Compound; Symmetry; Case; Functional; Remark; Result
amorphous SiO2 film surface with an areal OH density of 4.1/nm²; -; "ZrCl4 adsorbed on a full inhibitor layer of (dimethylamino)trimethylsilane (bound by SiMe3(NMe2) + H* → SiC3H9* + C2H7N; 2.8 per nm²), slab cell with a surface area of 1.45 nm²"; transition-state theory on HSE06-D3(BJ)//r2SCAN+rVV10; "not checked against measurements; one patch of a glass that a learned potential made; the slab has a lower form; with estimated vibrations"; "Arrhenius Ea for molecular desorption at 250 °C 0.59 eV; log10 k_des (k_des in s⁻¹) for desorption of the intact molecule at 150 °C 9.3; log10 k_des (k_des in s⁻¹) for desorption of the intact molecule at 250 °C 10.7; log10 k_des (k_des in s⁻¹) for desorption of the intact molecule at 350 °C 11.6"
Si; -; Ga_Si-Fe_i, charge 0, spin 3/2, about C3v symmetry, nucleus: Fe with 9 Si at 2.44 to 2.80 Å and 1 Ga at 2.49 Å, part of the defect and with the most spin; DD-PBE0 on HSE06 geometries; "transition-metal guests' couplings missed their lab check; the orbital term is left out, and may be large"; "⁵⁷Fe Fermi contact coupling -12.9 MHz; b(⁵⁷Fe) in A∥ = a + 2b 3.20 MHz"
monoclinic ZnGaInO4; P2/m; Zn_Ga-Zn_Ga, Ga and Zn ordered in rows, charge +1, spin 3/2, about Cs symmetry, nucleus: O with 1 Ga at 1.92 Å and 2 Zn at 2.04 to 2.07 Å, 3.48 Å from the atom with the most spin, mean of 2 alike; PBEsol on HSE06 geometries; a mean over unlike nuclei or directions; "a_iso(¹⁷O) -5.45 MHz; electron–nuclear dipolar coupling constant T for ¹⁷O (A∥ = A_iso + 2T) -12.6 MHz; CQ(¹⁷O) -1.33 MHz; Voronoi atomic spin population ρ 0.336 electrons"
ZrO2(-111) (monoclinic, hydroxylated, bridging OH at 4.5 nm⁻²); -; "surface O atom (bonded to 2 H and Zr; donating an H bond to O; 0.9 Å above the adsorbate-free surface's top heavy atom) beside reacted CF3COOH (split into C2F3O2 (on Zr) and H (on O)), areal coverage of 0.75 per square nanometer"; HSE06 ΔSCF on r2SCAN+rVV10 geometries; "its lab check passed, but had no case like this; other products may be lower"; "O 1s core ionization energy (relative to the vacuum level of the surface with no adsorbate, calibrated using one experimental peak) 538.40 eV; O 1s core-level shift with respect to the substrate line 3.77 eV"
the gas-phase dissociative ionization e⁻ + MnI(CO)2 → MnI(CO) + CO⁺ + 2 e⁻; -; -; r2SCAN-D4//ωB97X-D3(BJ); not checked against measurements; thermochemical reaction threshold ΔE(0 K) 14.74 eV
*AlBr3 → *AlBr2 + *Br over Mo(111); -; -; optB88-vdW//rev-vdW-DF2; the same calculation in rev-vdW-DF2 missed its lab check; "reaction barrier measured from the adsorbed reactant 0.15 eV; transition-state level on the energy profile, with the gas-phase reactant as zero -3.95 eV"
clean monoclinic HfO2(-111) surface; -; "C atom (bonded to 3 H and In; C-In 2.18 Å) of intact adsorbed InMe3, areal coverage of 0.76 per square nanometer"; HSE06 ΔSCF on r2SCAN+rVV10 geometries; its lab check passed, but had no case like this; C 1s core ionization energy (relative to the vacuum level of the surface with no adsorbate, calibrated using one experimental peak) 288.77 eV
short-circuited TiN(111)/Hf0.5Zr0.5O2(001)/TiN(111) capacitor with a polar Pca2_1 film and Ti-terminated electrodes; -; 8 cation planes thick, ordered alloy, rock-salt TiN strained to fit the film, abrupt single-domain model, polarization counted from cubic fluorite, with 1/2 O removed for each outermost cation at its top interface, polarized toward the top interface; r2SCAN+rVV10; "not checked against measurements; the film became distorted at an interface"; out-of-plane polarization ratio P_mid-film/P_bulk 93 %